Simulation summary

Compound & Space group & Case & Theory & Remark & Result \\
\hline
zinc-blende InP & F-43m & Be on In's site next to S on P's site, in its lowest form at each charge & DD-r2SCAN & - & lowest principal value of the elastic dipole (positive if it expands the crystal) (charge 0) -10.7 eV; middle principal value of the elastic dipole (positive if it expands the crystal) (charge 0) -10.7 eV; highest principal value of the elastic dipole (positive if it expands the crystal) (charge 0) -9.5 eV \\
bixbyite In2O3 & Ia-3 & Ag on In's site, charge -1, spin 1/2, on the In site with 6 O at a mean 2.19 Å, about C2 symmetry, nucleus: In with 6 O at 2.15 to 2.23 Å, 3.34 Å from the atom with the most spin, mean of 2 alike & DFT-HSE06 & the isotropic part lacks core polarization & isotropic ¹¹⁵In hyperfine coupling a -47.8 MHz; axial ¹¹⁵In hyperfine coupling b (A∥ = a + 2b) 0.61 MHz \\
gaseous Ga(allyl)Me2 & - & name: (allyl)dimethylgallium & binary-encounter-Bethe (BEB) theory on G0W0 levels//ωB97X-D3(BJ) & not checked against measurements & electron energy at the peak of the ionization cross section 72 eV \\
amorphous In-Ga-Zn oxide (In:Ga:Zn = 1:4:1) & - & O atom (bonded to 1 In, 2 Ga and 1 Zn; 2.80 Å from the defect) at an O vacancy holding one H (charge -1; as H on metal; the missing O was bonded to 2 Ga and 1 Zn; nearest metals Ga at 1.3 Å, Ga at 1.7 Å, Zn at 2.1 Å, Ga at 3.0 Å and Ga at 3.5 Å) & LAK on r2SCAN geometries & such values missed their lab check; a learned potential made the glass; metals trap two of the electrons, and in HSE06 such forms are almost never as stable as charge +1 & quadrupole coupling C_Q of ¹⁷O -4.23 MHz \\
C penetration into MnP-type RhSi through its Si-terminated (011) surface & - & axes b < a < c, 1.3 C atoms/nm², from its most stable site up to 2.15 Å deep to that 2.15 to 4.3 Å deep & BEEF-vdW on rescaled rev-vdW-DF2 geometries & not checked against measurements & overall barrier (without zero-point energy) 1.25 eV \\
the reaction HfH(NH2)(Cp)* → Hf(NH2)(Cp)* + H* on Hf/N-terminated HfN(100) & - & - & rev-vdW-DF2 & this method puts whole depositions too far uphill & reaction energy (each species adsorbed separately) 0.60 eV \\
Si(110) surface with all other sites capped by H & - & band of the Si-H stretch of SiH bonded to three Si (2 modes per cell) beside the reacting site before the step SiH2Cl2(g) → SiH2Cl* + Cl* (at two bonded surface atoms (bare Si and bare Si)), 1.3 nm² cell & r2SCAN+rVV10 & - & mean length of the stretching bonds 1.495 Å; Cartesian force constant between the bond's two atoms (along the bond) 15.8 eV/Å² \\
wurtzite aluminium nitride & - & Co$_{\mathrm{Al}}$, net spin 5 μB at charge +1 and 4 μB at charge 0 & HSE06 + one-dimensional multiphonon theory & other routes probably dominate; such values missed their lab check badly, and real capture can be far faster & direct multiphonon capture cross-section at 300 K (hole capture at charge 0) 2.8e-18 cm²; direct multiphonon capture cross-section at 150 K (hole capture at charge 0) 4e-18 cm²; direct multiphonon capture cross-section at 450 K (hole capture at charge 0) 2.2e-18 cm²; direct multiphonon capture coefficient at 300 K (hole capture at charge 0) 2.6e-11 cm³/s; activation energy of the capture cross-section near 300 K (hole capture at charge 0) -0.01 eV \\
ZrSiO4 & I41/amd & Mn on Si's site & DFT-r2SCAN & this charge state isn't settled & distance from the Mn atom to its nearest neighbour, O (charge +3) 1.61 Å; displacement of the Mn atom from the lattice site (charge +3) 0.00 Å \\
Pt(111) clean surface & - & reaction SiH4 → SiH3* + H* (dissociative adsorption), 1.07 nm² cell & RPBE//r2SCAN+rVV10 & not checked against measurements; its electronic state is in doubt; other bonds change too & reaction energy (from the separated reactants to the product) -1.79 eV \\
Pbcn ZrO$_2$ (100) slab in vacuum (6 cation layers) & - & indexed on a 5.0 × 5.6 × 5.2 Å cell, with 1 × (O replaced by NH) on each face per 29 Å² cell & PBEsol on r2SCAN+rVV10 geometries & not checked against measurements; the Pbcn crystal isn't quite a minimum; the bare film is only metastable; it may have no barrier to the lower form; only metastable & energy change from the bare film (per O replaced by NH, taking up NH3 and giving off H2O, negative if favorable) 0.801 eV \\
SiH$_2$Cl$_2$ adsorbed on a β-Si$_3$N$_4$(10-10) surface terminated with 4.5 NH$_2$ nm⁻² and 4.5 NH nm⁻² & - & coverage 0.76 per nm², intact & rev-vdW-DF2//r2SCAN+rVV10 & not checked against measurements & adsorption energy (negative if bound) -0.84 eV \\
amorphous In-Ga-Zn oxide (In:Ga:Zn = 2:1:3) & - & O atom (bonded to 2 In and 2 Zn; 3.79 Å from the defect) at an O vacancy (charge 0; the missing O was bonded to 2 In and 2 Zn; nearest metals Zn at 1.4 Å, In at 1.8 Å, Zn at 1.9 Å, In at 2.5 Å and In at 3.5 Å) & DFT-r2SCAN & not checked against measurements; a learned potential made the glass; with the core hole its sign may differ & initial-state O 1s binding-energy shift (relative to its element's mean in the defect-free film) 0.63 eV; initial-state O 1s binding-energy shift (relative to the same atom without the defect) -0.13 eV \\
ruthenium monosilicide & Pm-3m & Nb solute, rich limits set by the pure elements or spontaneous vacancies, ignoring other compounds & RPBE on r2SCAN geometries & not checked against measurements; this route is in doubt & equilibrium activation energy of diffusion as an interstitial, from its most stable site (Ru-rich) 8.01 eV; equilibrium activation energy of diffusion as an interstitial, from its most stable site (Si-rich) 8.47 eV \\
Lu2Au2In & P4/mbm & - & DFT-r2SCAN & not checked against measurements; the lattice has imaginary phonons at 295 K in one or more functionals & Fermi surface area summed over both spins 19.4 Å⁻²; mean Fermi velocity 6.24 ×10⁵ m/s; density of states at the Fermi level 0.503 states/(eV atom) \\
a regular Sn-O bond near the interface of amorphous SiO2 on rutile SnO2(101) & - & 0.8 Å into the rutile SnO2 from interface 1, total charge 0, reaction: Sn-O + H2 → Sn-H + H-O & r2SCAN+rVV10 & one path at one site in one model; the bonds that change differ from those named; not checked against measurements & forward barrier 0.70 eV; reverse barrier 1.54 eV; reaction energy (final less initial state) -0.84 eV \\